Calculated properties

HSE06 on r²SCAN+rVV10 geometries gives an α-In2Se3-type monolayer of Ga2SeTe2 (Se-Ga-Te-Ga-Te from the bottom) (the polar form is the one with its fourfold metal below, in the reversed form with its fourfold metal above, on the polar form's lattice) (remark: not checked against measurements; the polar form is unstable) a valence-band maximum (VBM) aligned to the vacuum above the slab (at a fraction 0.09 of the Γ→M line) of -4.514 eV and an EC − E_vac (vacuum above, CBM at k = Γ + 0.91(M − Γ)) of -3.597 eV. r2SCAN gives an α-In2Se3-type monolayer of AlGaS2Se with S-Al-Se-Ga-S stacking from the bottom (polar initial geometry, 4-coordinated metal lower and 6-coordinated metal upper, then relaxed) (remark: not checked against measurements; another form is lower than the polar one) a VB edge position relative to E_vac on the upper side of -6.487 eV and a conduction-band minimum (CBM) measured from the upper-surface vacuum level of -5.138 eV. HSE06 on r²SCAN+rVV10 geometries predicts that a one-layer AgBiP2S6 sheet adopting the CuInP2S6 structure (up-polarized, optimized from a polar initial structure) (remark: not checked against measurements; it has no polar well) has a valence-band maximum (VBM) aligned to the vacuum above the slab (at a fraction 0.47 of the Γ→M line) of -6.692 eV and a vacuum-aligned CBM at K (top-side vacuum reference) of -3.903 eV. HSE06 on r²SCAN+rVV10 geometries predicts that the MoSSe/MoSSe bilayer (AbA BcB, bottom layer Se-Mo-S, top layer S-Mo-Se, both read upward) (under +2% biaxial strain, stacking listed bottom to top, anions in uppercase) (remark: not checked against measurements) has an energy of the valence band top at the Gamma point measured from the vacuum level above of -5.028 eV, a projected weight of the highest-energy valence band state on layer 1 from the bottom of 47 %, a projected weight of the highest-energy valence band state on layer 2 from the bottom of 53 %, a vacuum-aligned CBM at K (top-side vacuum reference) of -4.050 eV, a wavefunction weight on layer 1 from the bottom at the conduction band edge Ec of 100 % and a wavefunction weight on layer 2 from the bottom at the conduction band edge Ec of 0.00 %. rev-vdW-DF2 predicts that a bilayer of GaSe-type Ga2SSe (Se-Ga-Ga-S from the bottom) on SnS2 in AbC BaaB stacking (sites lettered from the bottom, anions in capitals, strained to a common lattice) (remark: not checked against measurements) has a VB edge position relative to E_vac on the upper side of -6.261 eV and a conduction-band minimum (CBM) measured from the upper-surface vacuum level of -5.709 eV. rev-vdW-DF2 gives a 6-layer stack of BN in Ab Bc Ab Bc Ca Bc stacking (bottom-up stacking notation, uppercase anions) (remark: not checked against measurements) a VB edge position relative to E_vac on the upper side of -5.896 eV and a conduction-band minimum (CBM) measured from the upper-surface vacuum level of -1.763 eV. rev-vdW-DF2 with spin-orbit coupling predicts that a vertical heterostructure of one PtS2 monolayer on one polar α-In2Se3-type Ga2Te3 monolayer (2×2 on √3×√3 R30°, polar layer lattice-matched by strain and polarized toward PtS2, contact on its tetrahedral side) (remark: not checked against measurements; rough, as the gap is nearly or fully closed) has an E_VBM − E_vac,above at Γ in the folded supercell BZ of -4.822 eV, a projected weight of the highest-energy valence band state on layer 1 from the bottom of 100 %, a projected weight of the highest-energy valence band state on layer 2 from the bottom of 0.00 %, a conduction band minimum relative to the vacuum above (at 0.13 of the way from M to K in the supercell's folded zone) of -4.858 eV, a wavefunction weight on layer 1 from the bottom at the conduction band edge Ec of 55 % and a wavefunction weight on layer 2 from the bottom at the conduction band edge Ec of 45 %. optB86b-vdW predicts that monolayer ZrS2 on a polar monolayer of α-In2Se3-type Al2Se3 (1×1 on 1×1 cells, the polar layer strained to fit, the polar layer's dipole towards ZrS2, which lies on its fourfold side) (remark: not checked against measurements; rough, as the gap is nearly or fully closed) has a VB edge position relative to E_vac on the upper side of -5.446 eV and a conduction-band minimum (CBM) measured from the upper-surface vacuum level of -5.488 eV. rev-vdW-DF2 gives a vertical heterostructure of one GaS monolayer on one polar α-In2Se3-type Ga2Te3 monolayer ((2×2)/(√3×√3)R30° supercell, polar layer strained to match, polarization pointing away from GaS on its octahedral side) (remark: not checked against measurements) a VB edge position relative to E_vac on the upper side of -5.313 eV and a conduction-band minimum (CBM) measured from the upper-surface vacuum level of -5.112 eV. HSE06 on r²SCAN+rVV10 geometries predicts that 2D HfOBr2 (monolayer, NbOI2 prototype) (energy-minimized from a polar starting model) (remark: not checked against measurements; it has no polar well; another form is lower than the polar one) has an energy of the valence band top at the Gamma point measured from the vacuum level above of -7.692 eV and a vacuum-aligned CBM at the Gamma point (top-side vacuum reference) of -4.082 eV. r²SCAN+rVV10 gives monolayer GaSe-type AlSe on a polar monolayer of CuInP2Se6 (√3×√3 on 1×1 cells, rotated by 30°, the polar layer strained to fit, the polar layer's dipole towards GaSe-type AlSe, which lies on its side with the Cu) (remark: not checked against measurements) an E_VBM − E_vac,above at Γ in the folded supercell BZ of -5.700 eV, a projected weight of the highest-energy valence band state on layer 1 from the bottom of 100 %, a projected weight of the highest-energy valence band state on layer 2 from the bottom of 0.00 %, a CBM energy vs. upper vacuum level (supercell Γ point) of -4.312 eV, a wavefunction weight on layer 1 from the bottom at the conduction band edge Ec of 96 % and a wavefunction weight on layer 2 from the bottom at the conduction band edge Ec of 4 %. r²SCAN+rVV10 predicts that a CuInP2S6-type monolayer of CuScP2Se6 (relaxed from a polar start, dipole pointing up) (remark: not checked against measurements; another form is lower than the polar one) has an energy of the valence band top at the Gamma point measured from the vacuum level above of -5.729 eV and a vacuum-aligned CBM at K (top-side vacuum reference) of -4.050 eV.